{"formula": "monoclinic CoNi3Ge4(001)", "sg": "Pm, no. 6", "xc": "DFT (r2SCAN)", "remark": "on the second side of (001), next to Co, Ge and Ni", "EFS(H2 dissociation, adjacent fragments, r²SCAN) [eV]": -0.09}
{"formula": "hexagonal Ti2NbSi6", "sg": "P6222, no. 180", "xc": "DFT (r2SCAN)", "formation enthalpy [eV atom⁻¹]": -0.53}